Formula, Case, Theory, Remark, "lg θeq for molecular adsorption at 250 °C, with no reactions considered"
α-cristobalite SiO₂(101) at a coverage of 4.9 Cl nm⁻², "RuO4 adsorbed, supercell area 1.63 nm², p_gas = 10 Pa", transition-state theory on optB88-vdW//r²SCAN+rVV10, not checked against measurements, -7.8